According to HSE06, Br8Hg2MnRb (#2) has a max abs(m) in Mn atomic spheres of 3.93 μ_B.
According to r2SCAN+rVV10, GaHTe (#8) has an atomic volume of 25.7 Å³ per atom.
At the HSE06 level, HPaSeTe (#160) shows a theoretical electronic band gap of 1.65 eV.
According to r2SCAN, CrNi14V (#123) has a local magnetic moment on V of -0.88 μ_B and a local magnetic moment on Cr of 2.40 μ_B.
At the r2SCAN+rVV10 shifted to the HSE06 gap level, CuF12Ta2 (#2) shows a refractive index n (λ → ∞) of 1.51, an ion-clamped dielectric constant of 2.28, an index of refraction at 589 nm of 1.52, a Δn(λ → ∞) of 0.029, an optical anisotropy Δn (589 nm) of 0.031 and an Abbe number (νd) of 90.
According to r2SCAN+U, Ba3Fe10O20Sn (#12) has an average volume of barium atoms by Bader partitioning of 25.3 Å³, an average volume of iron atoms by Bader partitioning of 9.3 Å³, an average volume of tin atoms by Bader partitioning of 9.8 Å³ and an average volume of oxygen atoms by Bader partitioning of 15.1 Å³.
According to r2SCAN, Ga4Pt4Y3 (#71) has an atomic volume of 18.9 Å³ per atom.
At the r2SCAN level, Ga3TaZr4 (#140) shows a Ta quadrupolar coupling magnitude of 372 MHz and a highest nuclear quadrupole resonance frequency of tantalum of 79.8 MHz.
According to r2SCAN, ZnH4C4O4 (#5) has a n(O 2p) per atom summed over filled states of 4.8 and an occupied O 2p band center relative to the valence band maximum of -2.90 eV.
According to r2SCAN, Zn4As2P (Fd-3m) has an electric field gradient Vzz at Zn of -7.53 ×10²¹ V/m², an electric field gradient asymmetry η at the zinc nucleus of 0.00, a Zn quadrupolar coupling magnitude of 22.2 MHz, a highest nuclear quadrupole resonance frequency of zinc of 6.66 MHz, an electric field gradient Vzz at As of 7.93 ×10²¹ V/m² and an electric field gradient asymmetry η at the arsenic nucleus of 0.00.
According to r2SCAN+U, Cr2MnO24P6Ti3 (#1) has a net magnetic moment μ of 0.00 μB per atom.
At the r2SCAN+rVV10 level, As3Ba4KO (#140) shows a Ba quadrupolar coupling magnitude of 43.4 MHz, a highest nuclear quadrupole resonance frequency of barium of 25.1 MHz, an electric field gradient Vzz at O of -0.43 ×10²¹ V/m², an electric field gradient asymmetry η at the oxygen nucleus of 0.00, an O quadrupolar coupling magnitude of 0.269 MHz and a highest nuclear quadrupole resonance frequency of oxygen of 0.081 MHz.
According to r2SCAN, MnRhSe4V (#1) has a bulk-to-shear modulus ratio of 1.88, a longitudinal sound velocity of 4.17 km s⁻¹, a transverse sound velocity of 2.32 km s⁻¹, an average speed of sound of 2.59 km s⁻¹, a θ_Debye of 284 K and a lower limit of lattice thermal conductivity of 0.67 W/mK.
According to r2SCAN, CRe2 (#194) has a Re 5d projected DOS at the Fermi level (states/eV per Re atom) of 0.31 and a C 2p projected DOS at the Fermi level (states/eV per C atom) of 0.081.
According to r2SCAN, Bi2PtRuZr2 (#122) has an electron band mass of 0.27 mₑ.
According to r2SCAN, Sc8Ni2Pt (C2/m) has a ⟨q_Bader⟩(Sc) of 1.24 e, a ⟨q_Bader⟩(Ni) of -3.16 e and a ⟨q_Bader⟩(Pt) of -3.61 e.
At the r2SCAN level, IrNi6Rh (#187) shows a shortest Ni–Ni distance of 2.49 angstrom, a Ni–Ir nearest-neighbor distance of 2.54 angstrom and a Ni–Rh nearest-neighbor distance of 2.54 angstrom.
At the r2SCAN level, CsCl-type CdPr shows a net magnetisation without the 4f contribution of 0.51 μB per formula unit, a magnetization μ₀M without 4f moments of 0.10 T and a percent spin polarization at the Fermi level excluding 4f moments of 31.
According to r2SCAN, Ba3NiZn3 (#12) has a 11 component of the elastic stiffness tensor in Voigt notation of 25.1 GPa, a 12 component of the elastic stiffness tensor in Voigt notation of 16.8 GPa, a 13 component of the elastic stiffness tensor in Voigt notation of 17.7 GPa, a 22 component of the elastic stiffness tensor in Voigt notation of 36.4 GPa, a 23 component of the elastic stiffness tensor in Voigt notation of 21.7 GPa and a 33 component of the elastic stiffness tensor in Voigt notation of 41.2 GPa.
According to r2SCAN, Mo4V (#12) has a ⟨q_Bader⟩(V) of 0.67 e and a ⟨q_Bader⟩(Mo) of -0.17 e.
According to r2SCAN, Al2Ca3Ge2 (#71) has a reflectivity at 450 nm of 45 %, a reflectivity at 550 nm of 44 %, a reflectivity at 633 nm of 45 % and a reflectivity at 650 nm of 44 %.
According to r2SCAN, AuNTiV2 (#123) has a formation enthalpy of -0.92 eV atom⁻¹.
At the r2SCAN level, Cu3Au-type Mn3Rh shows a net magnetic moment μ of 0.97 μB per atom.
According to r2SCAN, Mn2NNi (#194) has an imaginary dielectric function ε2 (interband only) at 3 eV of 14 and an imaginary dielectric function ε2 (interband only) at 5 eV of 7.3.
At the r2SCAN shifted to the HSE06 gap level, Cu3V2O8 (P21/c) shows a refractive index n (λ → ∞) of 2.20, an ion-clamped dielectric constant of 4.85, an index of refraction at 589 nm of 2.29, a Δn(λ → ∞) of 0.160, an optical anisotropy Δn (589 nm) of 0.176 and an Abbe number (νd) of 17.
According to r2SCAN+U, Ba4FeNbO8 (#14) has an effective density of states in the valence band at 300 K of 7.1e+20 cm⁻³, an energy separation to the next valence band of the same spin of 0.00 eV and an E_VBM − E_VBM(opposite spin) of 0.01 eV.
According to r2SCAN, Au5Pd5Zn2 (#12) has a bare Drude plasma energy of 5.84 eV, a lowest unscreened intraband plasma energy over electric-field directions of 5.65 eV, a −ε′/ε″ (633 nm) of 0.50, a fraction of incident sunlight absorbed by an opaque specimen of 34 %, a T_lum (film thickness 10 nm) of 30 % and an energy width ΔE of the hyperbolic window of 0.00 eV.
According to r2SCAN, AcGaHfO5 (#15) has a Ga–O nearest-neighbor distance of 1.85 angstrom, a Hf–O nearest-neighbor distance of 2.01 angstrom and an Ac–O nearest-neighbor distance of 2.44 angstrom.
According to r2SCAN+rVV10, C4H12F2Ga2N2O8P2 (#2) has a ∂Eg/∂p of 119 meV/GPa, a theoretical derivative of the band gap with respect to ln V of -5.32 eV, a theoretical dE_g^dir/d ln V of -5.32 eV and an incompressibility K of 44.6 GPa.
At the r2SCAN level, Al2Ca4MgO14Si3 (#1) shows a 44 component of the elastic stiffness tensor in Voigt notation of 68.5 GPa, a 55 component of the elastic stiffness tensor in Voigt notation of 34.0 GPa, a 66 component of the elastic stiffness tensor in Voigt notation of 30.1 GPa, a 14 component of the elastic stiffness tensor in Voigt notation of -0.1 GPa, a 15 component of the elastic stiffness tensor in Voigt notation of 1.7 GPa and a 16 component of the elastic stiffness tensor in Voigt notation of -2.4 GPa.
At the r2SCAN level, Li3O12RbTa4 (#204) shows a convex hull distance ΔE_hull of 59 meV/atom, a cohesive energy of the solid of 6.43 eV atom⁻¹, a mass per unit volume of 7.55 g/cm3 and a SOC-corrected formation energy of -2.860 eV atom⁻¹.
At the GW (G₀W₀@r2SCAN) level, CdSeTeZn (#9) shows a theoretical electronic band gap of 1.99 eV.